Computed values

r2SCAN+rVV10 gives Hg2CdZnTe4 [R3m, no. 160] a G of 15 GPa and a modulus of elasticity of 41 GPa.